We ran ωB97M-V//ωB97X-D3(BJ) on the gas-phase dissociative electron attachment e⁻ + Ir(acac)3 → Ir(acac)2⁻ + acac (acac: acetylacetonato) (remark: not checked against measurements) and found that its thermochemical threshold energy at 0 K is 2.36 eV. When interstitial N complexed with Ga-site Fe in gallium nitride (charge -1, Cs symmetry, local vibrational mode: the highest of 3, mainly a stretch of N-N) is calculated with r²SCAN, the isotope shift of the harmonic wavenumber (¹⁵N in place of ¹⁴N at the defect's N) is -18.5 cm-1 and the isotope shift of the harmonic wavenumber (¹⁵N in place of ¹⁴N at an N 1.40 Å from the defect's N) is -18.3 cm-1. We ran r²SCAN on silicon (space group Fd-3m, #227) (in tension along [111], other stresses relaxed) and found that its true tensile stress (at 1% tensile strain) is 1.91 GPa, its true tensile stress (at 2.5% tensile strain) is 4.69 GPa, its true tensile stress (at 5% tensile strain) is 9.03 GPa, its true tensile stress (at 7.5% tensile strain) is 12.9 GPa, its true tensile stress (at 10% tensile strain) is 16.2 GPa and its true tensile stress (at 12.5% tensile strain) is 18.8 GPa. When an isolated neutral Ir–Pb atom pair (lowest electronic state found, spin-unrestricted) is calculated with scalar-relativistic r2SCAN, the net number of unpaired spins (1.1 Å apart) is 1, the net number of unpaired spins (1.2 Å apart) is 1, the net number of unpaired spins (1.3 Å apart) is 1, the net number of unpaired spins (1.4 Å apart) is 1, the net number of unpaired spins (1.5 Å apart) is 1 and the net number of unpaired spins (1.6 Å apart) is 1. We ran LAK on r2SCAN geometries on an O atom (bonded to 3 Ga; 3.82 Å from the defect) at interstitial H (charge -1; as H on metal; nearest metals Zn at 1.7 Å, In at 1.8 Å, In at 2.8 Å, Ga at 3.3 Å and Zn at 3.5 Å) in a-InGaZnO4 (cooling rate 3 K/ps) (remark: such values missed their lab check; a learned potential made the glass; usually not the lowest form at this charge) and found that its quadrupole coupling C_Q of ¹⁷O is 3.90 MHz. When the formation of [Bi(NH3)(H2O)7]³⁺ from [Bi(H2O)8]³⁺ and NH3 in water with loss of H2O is calculated with ωB97M-V/C-PCM//B3LYP-D4 with no outer waters (remark: the same calculation in ωB97M-V/SMD missed its lab check), the log10 of the binding constant at 25 °C is 6.4. We ran r2SCAN+rVV10 on one Y atom on free-standing monolayer h-BN with a four-atom hole (one N and its three neighbours) (where it lands) (remark: this method missed its lab check) and found that its distance from the sheet's mid-plane is 0.04 Å. We ran r2SCAN+rVV10 on a self-supporting (110)-cut sheet of orthorhombic HfO2 (polar space group Pmn2_1, No. 31) made up of 5 layers of cations (indexed on a 3.4 × 5.1 × 3.8 Å cell, with 2 × (O replaced by NH) on each face per 47 Å² cell) (remark: not checked against measurements) and found that its mean bond length of O bound to 3 cations (at the surface) is 2.15 Å, its mean Bader charge of O bound to 3 cations (at the surface) is -1.34 e, its mean bond length of O bound to 4 cations (at the surface) is 2.21 Å and its mean Bader charge of O bound to 4 cations (at the surface) is -1.35 e. When rutile TiO2 with 1 Ca for Ti and 2 F for O in 16 formula units (lowest arrangement found, stress-free, space group P1, the ideal rutile cell's axes a ≤ b) is calculated with LDA (remark: not checked against measurements; the rutile cell can't hold a distortion that may lower it; the cell is polar, so this may be a frozen ferroelectric's response; undoped rutile TiO2 comes out much too soft; includes local shifts around the defects), the ionic polarization from formal charges is 3.3 μC/cm². We ran transition-state theory on r2SCAN+rVV10 (no better than guessing on published processes) on the initial uptake of MoCl5 after the inhibitor bis(dimethylamino)dimethylsilane (100 Pa; a layer with a one-molecule gap in each cell wherever it stays) on pristine Cu(111) compared to a-SiO2 with a surface OH density of 4.1 per nm² (precursor at 10 Pa) (remark: this method missed its lab check on sticking probabilities; first steps on ideal surfaces, not a film's selectivity; one patch of a glass that a learned potential made; the slab has a lower form; this approach missed its lab check on selectivity) and found that its log10 of the uptake rate on Cu(111) over that on SiO2 (250 °C) is 4.9. When the reaction Zr(OCH3)2* + 2 F* → Zr vacancy + ZrF2(OCH3)2(g) at a top Zr atom (originally bonded to already come out onto the surface, 6.4 Å from its site, and has 6 F) on fluorinated monoclinic ZrO2(-111), with 18.0 F per nm² (in a rebuilt form of the surface, 1.33 nm² cell) is calculated with rev-vdW-DF2//r2SCAN+rVV10 (remark: not checked against measurements; includes a rearrangement of the surface; the surface has many rebuilt forms, and lower ones may exist; the surface is metastable, as it has a lower form), the desorption energy of the etch product is 2.34 eV. We ran r2SCAN+rVV10//rev-vdW-DF2 on an adlayer of EtCp on Ni-terminated δ-Ni2Si(100) (axes b < a < c) (1.57 nm² cell) (remark: not checked against measurements; lies above a mixture of thinner and denser layers in rev-vdW-DF2) and found that its mean formation energy per adsorbate (3.2 per nm², against CH4(g) and H2(g)) is 6.96 eV. We ran rev-vdW-DF2 on the reaction CCCHCO* → CHCO* + C2* on W(110) and found that its C-C distance in the transition state (breaking bond) is 1.78 Å, its magnitude of the transition state's imaginary frequency (rigid slab) is 311 cm-1, its net Bader charge on the adsorbate in the transition state is -2.62 e and its zero-point correction to the forward barrier is -0.06 eV. When V_N near the interfaces of Si3N4 on polar-terminated GaN (1.2 Å into the amorphous Si3N4 from interface 1, the Ga face, (0001), of GaN against Si3N4, total charge +2, reaction: H in the N vacancy → the vacancy + H on a nearby anion) is calculated with HSE06 + transition-state theory with a kT/h prefactor (remark: one path at one site in one model; a higher saddle may be missing; more than one step, with one saddle converged; the products have a lower arrangement; not checked against measurements), the log10 of the zero-point-corrected reverse rate per second (at 125 °C) is -17.5 and the log10 of the zero-point-corrected reverse rate per second (at 400 °C) is -4.8. When the ligand redistribution HfCl4(g) + SiH2Cl2(g) → HfHCl3(g) + SiHCl3(g) is calculated with transition-state theory with Eckart tunneling on r2SCAN-D4//ωB97X-D3(BJ) (remark: not checked against measurements; a lower saddle may exist), the log10 of the rate constant in cm³ molecule⁻¹ s⁻¹ (100 °C, high-pressure limit) is -31.9, the log10 of the rate constant in cm³ molecule⁻¹ s⁻¹ (200 °C, high-pressure limit) is -28.3, the log10 of the rate constant in cm³ molecule⁻¹ s⁻¹ (300 °C, high-pressure limit) is -26.0 and the log10 of the rate constant in cm³ molecule⁻¹ s⁻¹ (400 °C, high-pressure limit) is -24.3. When SnO2 (P42/mnm) with Ce on 6.25% of the Sn sites (1.7×10²¹ cm⁻³) (periodic array of neutral dopants, at the undoped r2SCAN lattice, no spin-orbit coupling) is calculated with TASK on r2SCAN geometries (remark: not checked against measurements), the shift of the valence band edge on doping (aligned at the host's cores) is -0.021 eV, the spectral weight kept by the valence band edge is 98 %, the share of the valence band edge on Ce is 0.0 %, the shift of the conduction band edge on doping (aligned at the host's cores) is 0.366 eV, the spectral weight kept by the conduction band edge is 86 % and the share of the conduction band edge on Ce is 0.5 %.